DD-RSH-CAM run on corundum-type gallium oxide, Au incorporated on the Ga sublattice finished: Au–O nearest-neighbour bond length for charge -1 = 2.08 Å, displacement of Au from the lattice site in charge state -1 = 0.17 Å, Au–O nearest-neighbour bond length for charge -2 = 2.13 Å, displacement of Au from the lattice site in charge state -2 = 0.67 Å
DFT-HSE06 run on indium gallium zinc oxide in R3m, #160, Au interstitial (remark: the guest may have taken a host atom's site; this charge state isn't settled) finished: Au–O nearest-neighbour bond length for charge +3 = 1.95 Å
DD-RSH-CAM run on magnesium oxide, Au interstitial finished: Au–O nearest-neighbour bond length for charge +3 = 1.89 Å, Au–O nearest-neighbour bond length for charge +1 = 1.94 Å, Au–O nearest-neighbour bond length for charge 0 = 2.23 Å
DD-RSH-CAM run on ordered Hf0.5Zr0.5O2 in P-1, #2, Au incorporated on the Hf sublattice, ordered alloy finished: Au–O nearest-neighbour bond length for charge +1 = 1.94 Å, displacement of Au from the lattice site in charge state +1 = 0.30 Å, Au–O nearest-neighbour bond length for charge -1 = 1.93 Å, displacement of Au from the lattice site in charge state -1 = 0.81 Å, Au–O nearest-neighbour bond length for charge -2 = 2.05 Å, displacement of Au from the lattice site in charge state -2 = 0.68 Å
DFT-r2SCAN run on monoclinic hafnium oxide in P21/c, #14, Au interstitial finished: Au–O nearest-neighbour bond length for charge +3 = 1.99 Å, Au–O nearest-neighbour bond length for charge -1 = 2.22 Å
DD-RSH-CAM run on bixbyite indium oxide, Au incorporated on the In sublattice, site 8a, first coordination shell 6 × O, average site–O distance 2.18 Å (remark: this charge state isn't settled) finished: Au–O nearest-neighbour bond length for charge +2 = 1.99 Å, displacement of Au from the lattice site in charge state +2 = 0.01 Å, Au–O nearest-neighbour bond length for charge +1 = 2.02 Å, displacement of Au from the lattice site in charge state +1 = 0.00 Å, Au–O nearest-neighbour bond length for charge 0 = 2.03 Å, displacement of Au from the lattice site in charge state 0 = 0.00 Å
DFT-r2SCAN run on hexagonal La2O3 in P-3m1, interstitial Au finished: Au–O nearest-neighbour bond length for charge +3 = 2.03 Å, Au–O nearest-neighbour bond length for charge +1 = 2.01 Å, Au–O nearest-neighbour bond length for charge -1 = 2.70 Å
DFT-r2SCAN run on monoclinic zirconia in P21/c, #14, Au interstitial (remark: this charge state isn't settled) finished: Au–O nearest-neighbour bond length for charge -2 = 2.27 Å, Au–O nearest-neighbour bond length for charge -3 = 2.33 Å